Computed values

Calculations on a W–H defect pair (W_Hf–Hᵢ) in ordered Hf₀.₅Zr₀.₅O₂ in Pc, monoclinic (polar orthorhombic phase, Hf and Zr in alternate (001) planes, charge -2, spin 1/2, about C1 symmetry, nucleus: Zr with 7 O at 2.03 to 2.35 Å, 3.76 Å from the atom with the most spin) with HSE06 (remark: not checked against measurements) yield a quadrupole coupling eQVzz/h of ⁹¹Zr of 25.8 MHz and a field-gradient asymmetry η of 0.70.
With PBEsol on HSE06 geometries, we obtain for a Ge–La defect pair (Ge_Zr–La_Zr) in monoclinic zirconium oxide in P2₁/c, monoclinic (charge 0, spin 1/2, about C1 symmetry, nucleus: Zr with 7 O at 2.02 to 2.37 Å, 2.13 Å from the atom with the most spin) (remark: a lower, rearranged state exists) a quadrupole coupling eQVzz/h of ⁹¹Zr of -42.1 MHz and a net spin on the atom (in its Voronoi cell) of -0.012 electrons.